Within PBEsol, Zr_U in UNi₂Al₃ (#65) (1 out of 6) is found to have a cell parameter a of 5.119 Å, a unit-cell parameter b of 8.866 Å, a lattice constant c of 3.975 Å, a doped-site bond distance d_avg, averaged over the 18 nearest neighbours of 3.138 Å and a volume change per atom of -0.655 %.
Within SOGGA, v_In⁰ in FrInO₂ (#122) (32-atom supercell, referenced to the pure elements) (remark: doubtful: it includes the strain energy of another functional's geometry) is found to have a formation enthalpy of 7.99 eV.